Simulation summary

bare Rh(111) surface, surface Rh atom (bonded to 9 Rh, and to 2 C of the adsorbate; 0.2 Å above the adsorbate-free surface's top heavy atom) beside reacted Cr(CO)6 (split into C4CrO4 (on Rh) and 2 × CO (on Rh)), coverage 1.01 per nm²; r2SCAN ΔSCF on r2SCAN+rVV10 geometries (remark: its lab check passed, but had no case like this; other products may be lower); core-level Rh 3d5/2 binding energy (from the Fermi level, calibrated to one measured line) 306.85 eV; core-level Rh 3d5/2 binding-energy shift (relative to the substrate's own line) -0.37 eV; initial-state part of the Rh 3d5/2 shift (relative to the substrate's own line) -0.57 eV; final-state (screening) part of the Rh 3d5/2 shift (relative to the substrate's own line) 0.20 eV